DFT results

## La4PbSrO8 (Amm2)
DFT (PBE) results
remark: doubtful: the cell and its end members may not have kept one structure
enthalpy of mixing ΔH_mix from the Cmcm end members SrLa2O4 and PbLa2O4: 0.213 meV atom⁻¹